First-principles data

Crystal; Space group; Case; Method; Remark; Result
trigonal Fe2Al; P-3m1; (0001) surface plane, 5.1 Å thick film; r2SCAN; -; surface energy σ 2.48 J m-2
rhombohedral ZrSn2Se6; R-3; 2D sheet, 3-layer; r²SCAN+D3(BJ); -; conduction band minimum below the vacuum level 5.78 eV
wolframite-type ScTaO4; P2/c; Au substituting for Sc, 1 in 4; HSE06; -; "calculated widest gap in the density of states around EF 1.962 eV; calculated highest occupied to lowest unoccupied eigenvalue gap 1.679 eV; total magnetization of the cell 2 μB; largest local spin magnetic moment μ_spin 1.001 μB"
orthorhombic YbNi2P2; Fmmm; -; r2SCAN; -; "a 5.423 angstrom; lattice constant b 5.427 angstrom; c lattice constant 9.320 angstrom; ρ_calc 8.533 g/cm³; mean nearest-neighbour distance 2.393 angstrom; average nearest-neighbor distance around P (CN = 5) 2.262 angstrom"
monoclinic TiCu6Al6; C2/m; neutral C_i, 26-site supercell; SOGGA11; -; DOS near EF (about ±0.4 eV) 0.318 states/eV per atom
ZrSSe; P2/m; sheet, 1 layer; HISS; -; me* 0.40 m_e
tetragonal Ba2Zn4InGe3; P-4m2; -; r2SCAN; -; "a 4.520 angstrom; c lattice constant 10.96 angstrom"
Sc3SiN; P4/mbm; (100) surface, 9.1 Å film; PBEsol; -; DOS near EF (about ±0.2 eV) 0.906 states/eV per atom
tetragonal AgIn8; I4/mmm; (100) surface plane, 19.6 Å thick film; r2SCAN; -; "mean nearest-neighbour distance 3.124 angstrom; slab thickness between the outermost nuclei 17.69 angstrom; shortest interatomic contact 2.997 angstrom"
tetragonal SrInN; P4/nmm; (100) surface plane, 3.8 Å thick film; r2SCAN; -; calculated min. direct gap 0.901 eV
Ga2S2Se; I41md; -; PET-OMat-S (machine-learned potential); -; volume 25.9 Å³/atom
orthorhombic Cd3ZnS2Se2; Amm2; (010) surface plane, 5.3 Å thick film; LDA; doubtful: it includes the strain energy of another functional's geometry; surface energy σ 0.68 J m-2
rock-salt SnTe; Fm-3m; vanadium incorporated on the tin sublattice, substituted fraction x = 1/16; PBEsol+U; -; "total magnetization of the cell 3.003 μB; largest local spin magnetic moment μ_spin 2.685 μB"
monoclinic InSe; Cm; -; vdW-DF2; -; "G_VRH 10.50 GPa; Hill-averaged Young's modulus 27.00 GPa; ν (Hill average) 0.286"
Y3Zn9Al2; C2/m; Pb substituting for Al, 1 in 4; HSE06; -; DOS near EF (about ±0.4 eV) 0.357 states/eV per atom
Nb2C; P-3m1; Na substituting for Nb, 1 in 18; PBEsol; -; DOS near EF (about ±0.4 eV) 0.536 states/eV per atom